| crystal | system | functional | remark | ΔE<sub>r</sub> (each adsorbed species calculated separately) [eV] |
|---|---|---|---|---|
| decomposition of adsorbed SiHN(C(CH<sub>3</sub>)(NCH<sub>3</sub>))(CH<sub>3</sub>) to adsorbed N,N'-dimethylacetamidinate and adsorbed SiH over Ru(0001) | Me-amd: N,N'-dimethylacetamidinate | rev-vdW-DF2 | not checked against measurements | -0.12 |